{"formula": "intermediate of the gas-phase ligand exchange Nb(CH3O)5 + SiH3N(CH3)2 → Nb(N(CH3)2)(CH3O)4 + SiH3OCH3", "case": "singlet spin state, old bonds retained alongside the new", "xc": "ωB97X-D3(BJ)", "scissile Nb–O bond distance [Å]": 2.10, "Nb–O Mayer BO (bond cleaved in the reaction)": 0.43, "scissile Si–N bond distance [Å]": 1.85, "Si–N Mayer BO (bond cleaved in the reaction)": 0.77, "Nb–N distance (bond formed in the reaction) [Å]": 2.29, "MBO(Nb–N) for the bond formed during the reaction": 0.41}